Simulation summary

ZnSc2S4 (Fd-3m), S on Zn's site; r2SCAN with HSE06 band edges (remark: further charges may be stable); transition level above valence band (+2/+1) 0.19 eV; transition level below conduction band (+2/+1) 1.38 eV; transition level above valence band (+1/0) 0.42 eV; transition level below conduction band (+1/0) 1.15 eV